formula  symmetry  functional  result
MoO3  Pna21  r2SCAN+SOC  spin splitting of the valence band 0.00 meV; conduction-band spin splitting Δ_c 0.00 meV
C17H11ClO2  P21  r2SCAN+SOC  spin splitting of the valence band 1 meV; conduction-band spin splitting Δ_c 0.00 meV
monoclinic LaLiRbBr5  #15  r2SCAN+SOC  spin splitting of the valence band 0.00 meV; α (VB spin splitting) 0.00 eV Å; conduction-band spin splitting Δ_c 0.00 meV; conduction-band spin-splitting coefficient α 0.00 eV Å
monoclinic CaGeP2O8  #12  r2SCAN+SOC  spin splitting of the valence band 0.00 meV; α (VB spin splitting) 0.00 eV Å; conduction-band spin splitting Δ_c 0.00 meV; conduction-band spin-splitting coefficient α 0.00 eV Å
monoclinic Cs2S2O7  #15  r2SCAN+SOC  spin splitting of the valence band 0.00 meV; α (VB spin splitting) 0.00 eV Å; conduction-band spin splitting Δ_c 0.00 meV; conduction-band spin-splitting coefficient α 0.00 eV Å
triclinic C7H13InO2  #2  r2SCAN+SOC  spin splitting of the valence band 0.00 meV; α (VB spin splitting) 0.00 eV Å; conduction-band spin splitting Δ_c 0.00 meV; conduction-band spin-splitting coefficient α 0.00 eV Å
orthorhombic PdRb2I2Br2  #25  r2SCAN+SOC  spin splitting of the valence band 0.00 meV; conduction-band spin splitting Δ_c 0.00 meV
monoclinic GaBa2GeP  #11  r2SCAN+SOC  spin splitting of the valence band 0.00 meV; α (VB spin splitting) 0.00 eV Å; conduction-band spin splitting Δ_c 0.00 meV; conduction-band spin-splitting coefficient α 0.00 eV Å
K3HSe2O8  C2/c  r2SCAN+SOC  spin splitting of the valence band 0.00 meV; α (VB spin splitting) 0.00 eV Å; conduction-band spin splitting Δ_c 0.00 meV; conduction-band spin-splitting coefficient α 0.00 eV Å
monoclinic Tl6Se2S  #12  r2SCAN+SOC  spin splitting of the valence band 0.00 meV; α (VB spin splitting) 0.00 eV Å; conduction-band spin splitting Δ_c 0.00 meV; conduction-band spin-splitting coefficient α 0.00 eV Å
orthorhombic BiCaLi  #62  r2SCAN+SOC  spin splitting of the valence band 0.00 meV; α (VB spin splitting) 0.00 eV Å; conduction-band spin splitting Δ_c 0.00 meV; conduction-band spin-splitting coefficient α 0.00 eV Å
Ba(PF6)Cl  R3m  r2SCAN+SOC  spin splitting of the valence band 0.00 meV; conduction-band spin splitting Δ_c 0.00 meV
trigonal AgPtKH6  #149  r2SCAN+SOC  spin splitting of the valence band 52 meV; α (VB spin splitting) 0.28 eV Å; conduction-band spin splitting Δ_c 57 meV
tetragonal Ba4SiP4  #137  r2SCAN+SOC  spin splitting of the valence band 0.00 meV; α (VB spin splitting) 0.00 eV Å; conduction-band spin splitting Δ_c 0.00 meV; conduction-band spin-splitting coefficient α 0.00 eV Å
monoclinic AuSrO2  #12  r2SCAN+SOC  spin splitting of the valence band 0.00 meV; α (VB spin splitting) 0.00 eV Å; conduction-band spin splitting Δ_c 0.00 meV; conduction-band spin-splitting coefficient α 0.00 eV Å
rhombohedral Sr2CaB2O6  #166  r2SCAN+SOC  spin splitting of the valence band 0.00 meV; α (VB spin splitting) 0.00 eV Å; conduction-band spin splitting Δ_c 0.00 meV; conduction-band spin-splitting coefficient α 0.00 eV Å